Simulation summary

With r²SCAN, we obtain for an ordered Na0.5Li1.5Ge(100) slab (space group Pnma) (Na-terminated, with Li beneath) a mean tensile surface stress (τ_11 + τ_22)/2 of 0.0 N/m.
Calculations on an Ag2Sr(011) slab (space group Imma) (Ag-terminated, with SrAg beneath) with r²SCAN yield a mean tensile surface stress (τ_11 + τ_22)/2 of 0.3 N/m.
With r²SCAN, we obtain for an AsBePSn(010) slab (space group I212121) (As-terminated, with a half layer of P and Be2Sn2 beneath) a mean tensile surface stress (τ_11 + τ_22)/2 of 1.4 N/m.
Calculations on a NPr3S3(101) slab (space group Pnma) (terminated by a half layer of S, with a half layer of S and Pr beneath) with r²SCAN (remark: 4f levels left out) yield a mean tensile surface stress (τ_11 + τ_22)/2 of -0.5 N/m.
Calculations on a Bi2O2Se(103) slab (space group I4/mmm) (O-terminated, with Bi beneath) with r²SCAN yield a mean tensile surface stress (τ_11 + τ_22)/2 of -0.3 N/m.
With r²SCAN, we obtain for a cubic Laves phase Ni2Sc(110) slab (terminated by a half layer of Ni, with ScNi beneath) a mean tensile surface stress (τ_11 + τ_22)/2 of 1.1 N/m.
Calculations on the (10-10) surface of TmAgSi (space group P-62m) (ending in half a plane of TmAgSi over Ag) with r²SCAN yield a mean tensile surface stress (τ_11 + τ_22)/2 of 0.4 N/m.
Calculations on the (001) surface of SrAg2Sn2 (space group I4/mmm) (ending in half a plane of Ag over Sn) with r²SCAN yield a mean tensile surface stress (τ_11 + τ_22)/2 of 0.7 N/m.
Calculations on a Cd2MgS3(110) slab (space group Cmc21) (MgCdS2-terminated, with Cd2S2 beneath) with r²SCAN yield a mean tensile surface stress (τ_11 + τ_22)/2 of 0.1 N/m.
With r²SCAN, we obtain for the (112) surface of Mg8Rh2Pd (space group C2/m) (ending in Mg over Mg6Rh2Pd) a mean tensile surface stress (τ_11 + τ_22)/2 of 0.9 N/m.
Calculations on the (011) surface of α-Ca(BH4)2 (space group Fddd) (ending in H over B, 3 H and Ca) with r²SCAN yield a mean tensile surface stress (τ_11 + τ_22)/2 of 0.0 N/m.
Calculations on a NiS4Ti2(40-1) slab (space group C2/m) (S-terminated, with Ti beneath) with r²SCAN yield a mean tensile surface stress (τ_11 + τ_22)/2 of 1.5 N/m.